DFT results

1. Cu2HgS4Si (Pmn21), point defect Ga_Hg, 1/4 substitution: DFT-HSE06 calculated maximum bandgap in the neighbourhood of the Fermi energy 1.304 eV, calculated gap between the highest occupied and lowest unoccupied levels 0.000 eV